At the DD-PBE0 on HSE06 geometries level, a complex of substitutional germanium on the silicon site and substitutional hafnium on the silicon site in beta-silicon nitride (charge -1, spin 1/2, about C1 symmetry, nucleus: Si with 4 N at 1.65 to 1.74 Å, 3.09 Å from the atom with the most spin) (remark: this charge is never the stable one; the isotropic part lacks core polarization) shows a ²⁹Si isotropic hyperfine coupling constant of -56.3 MHz and an anisotropic ²⁹Si hyperfine constant b (A∥ = a + 2b) of -2.96 MHz.

At the DD-r2SCAN level, a complex of substitutional zirconium on the silicon site and lithium at an interstitial site in α-quartz silica (total magnetization (μB): 0 for q = +1, 1 for q = 0) (remark: such barriers missed their lab check, and real ones can be far lower) shows an Eb (Marcus), electron capture, q = +1 of 0.41 eV.

According to r2SCAN, a complex of substitutional tungsten on the hafnium site and substitutional yttrium on the hafnium site in m-hafnium oxide (most stable configuration of each charge state) (remark: not checked against measurements) has an ε(0/+1) − Ev of 2.46 eV, a dε(+1/0)/dP, referenced to the VBM of 10 meV/GPa and a pressure coefficient of EC − ε(+1/0) of -5 meV/GPa.

According to rev-vdW-DF2, Ta(CH₃OH)(CH₃O)₃(NH) adsorbed on the N termination of epsilon-TaN(101̄1) has a net Bader charge of the adsorbate of -0.52 e, a Δφ on adsorption at 1.96 nm² per adsorbate of -0.91 eV and a highest-frequency harmonic mode of the adsorbate of 3245 cm^-1.

At the rev-vdW-DF2 level, the band of the antisymmetric Mo-N stretch of N bonded to C and three Mo (the lower in wavenumber of 2 such; one mode per cell) at the reacting site after the step NMe2* → NMe* + CH3* (earlier: NMe2 is adsorbed alone) on bare Mo(110) (1.1 nm² cell) (remark: the product may have lower forms) shows an average length of the bonds undergoing the stretching vibration of 2.108 angstrom.

At the r2SCAN+rVV10 level, the etch step *AlF2 + *N + HF(g) + H2O(g) → *AlF2-F + *N-H + H2O(g) (HF splitting its H-F bond over AlF2 and N, with H2O as the proton's relay) on AlN(0001), with three F for every four top Al atoms (in-plane cell area of 1.00 nm²) (remark: not checked against measurements; the polar slab has an unscreened field) shows a combined adsorption energy E_ads of both molecules in the pre-reaction complex (negative if favourable) of -4.33 eV.

According to HSE06 (partly with r2SCAN force constants) + T-matrix and Boltzmann transport, Co on Ga's site in wurtzite GaN in P63mc (charge +2, no free-carrier scattering, averaged over directions) (remark: the same calculation in r2SCAN missed its lab check on dopants that give free carriers; the defect's scattering is probably a little low; the change in the bonds probably reaches beyond the atoms calculated; from a small supercell, whose images affect the defect strongly) has a lattice thermal conductivity κL (300 K, 1e17 defects/cm³) of 238 W/m·K, a κph (T = 300 K, n_def = 1 × 10¹⁸ cm⁻³) of 236 W/m·K, a phonon contribution to the thermal conductivity at room temperature with 1 × 10¹⁹ defects per cm³ of 220 W/m·K, a κL at room temperature with 1 × 10²⁰ defects/cm³ of 160 W/m·K and a phononic thermal conductivity at room temperature with 1 × 10²¹ defects per cubic centimetre of 88.2 W/m·K.

According to r2SCAN+rVV10, the ligand transfer F* + Ga(CH3)3 → CH3* + GaF(CH3)2, which hands CH3 to a top Mg atom (originally bonded to 5 F) on MgF₂(110) surface (cell area 1.58 nm²) (remark: not checked against measurements) has a ΔE_ads before reaction (negative if bound) of -1.05 eV.

At the r2SCAN+rVV10 level, a single Rh adatom on bare hexagonal La2O3(0001) (not reacted with the substrate) (remark: this method missed its lab check) shows an adatom binding energy Eb, free-atom reference (positive = bound) of 2.41 eV.

At the B3LYP-D4/C-PCM level, the second transition state in the aqueous cleavage of the Si-O bond of Si(CH3)F2-OSiH3 (a cluster model of a low-k organosilicate) by acid hydrolysis with H3O⁺ (3 further explicit waters, etchant at 1 mol/L, associative path; at this point: H transfer) shows an internuclear distance of the scissile Si–O bond to the leaving group of 1.830 angstrom and a modulus of the imaginary frequency ωi of 372 cm^-1.

According to r2SCAN ΔSCF on r2SCAN+rVV10 geometries, an O atom (bonded to C and Hf; accepting an H bond from O; one of 4 alike) of intact adsorbed Hf(OEt)4 on α-Al₂O₃ (0001) (hydroxylated, bridging OH: 15.3 nm⁻²) (adsorbate coverage of 0.73 per nm²) (remark: not checked against measurements) has a core-level O 1s binding-energy shift (relative to O bonded to C and Hf in gaseous Hf(OEt)4, a mean over 4 such atoms) of -0.83 eV, an initial-state part of the O 1s shift (relative to O bonded to C and Hf in gaseous Hf(OEt)4, a mean over 4 such atoms) of 0.05 eV and a final-state (screening) part of the O 1s shift (relative to O bonded to C and Hf in gaseous Hf(OEt)4, a mean over 4 such atoms) of -0.88 eV.

According to DD-PBE0 + transition-state theory with r2SCAN prefactors, interstitial H in amorphous In-Ga-Zn oxide (In:Ga:Zn = 4:1:1) (mean over samples) (remark: a learned potential made the glass; the activation energy is too high, to judge by measurements) has a lg(D / cm² s⁻¹) at 100 °C for q = +1 of -18.9, a lg(D / cm² s⁻¹) at 200 °C for q = +1 of -15.2 and a lg(D / cm² s⁻¹) at 300 °C for q = +1 of -12.8.

At the r2SCAN molecular dynamics level, the C knock-on in cubic SiC (silicon carbide) in F4̄3m, cubic (184-atom simulation box at 0 K, 4 bonded Si neighbours, knock-on along [-0.2 -1 -0.57] at 29° to the direction towards one of them, Si atom 1.6 Å forward along the recoil axis and 0.9 Å off it) (remark: not checked against measurements; the damage lies in a narrow window, as a stronger kick left none) shows a displacement threshold energy Ed for creating a stable defect of any kind of 34.2 eV and a TDE for Frenkel pair production (PKA or any other atom) of 77.5 eV.

At the r2SCAN level, vacancy-mediated bismuth diffusion in hexagonal Re (rhenium) in P6₃/mmc, hexagonal (replacing rhenium, with a rhenium-site vacancy as its partner) shows a Bader charge of Bi in the lowest-energy configuration of 0.11 e, a Bi magnetic moment in the lowest-energy configuration of 0 μ_B, a ground-state relaxation volume of 2.7 Å3 and a shortest Bi-Re distance in the lowest-energy state of 2.78 angstrom.

According to HSE06, substitutional iridium on the gallium site in monoclinic gallium oxide (most stable configuration of each charge state) (remark: the supercell may bias an open shell's anisotropy; not checked against measurements) has an algebraically smallest eigenvalue of Pij, the elastic dipole tensor, in the +2 charge state with EF at the valence-band edge (positive if the crystal expands) of 1.4 eV, a P2 (principal elastic dipole components ordered P1 ≤ P2 ≤ P3, positive = expansive), q = +2, EF = E_VBM of 4.3 eV and a maximum principal elastic dipole, charge +2, EF − E_VBM = 0 (positive for expansion) of 5.9 eV.

According to PBEsol, the tungsten impurity atom on the (0001) facet of hexagonal Ru (ruthenium) in P6₃/mmc, hexagonal (W adsorbed at a terrace fcc site, unreconstructed stepped (011̄9) surface with the A step (close-packed, square microfacet), 10.5 Å mean terrace width, A/B steps alternating, 1 W every 8.1 Å along the step direction) (remark: not checked against measurements; on a coarse k-mesh) has an E − E(adatom at its most stable terrace site) of 0.46 eV.

According to RPBE//r2SCAN+rVV10, the reaction C2H5* + H* → C2H6(g) (recombinative desorption) at two bonded surface atoms (Ga-C2H5 and As-H) on otherwise clean GaAs(111)A-2×2 (surface supercell of 1.66 nm²) (remark: r2SCAN+rVV10 missed its lab check on barriers; a higher saddle may lie on the way) has an activation energy of 1.40 eV and a reverse barrier from the adsorbed products of 2.28 eV.